Computed values

AlClBr⁻ formation by electron attachment to gas-phase AlClBr₂ with loss of a neutral bromine atom by ωB97M-V//ωB97X-D3(BJ) (remark: not checked against measurements) => thermochemical threshold energy at 0 K 1.69 eV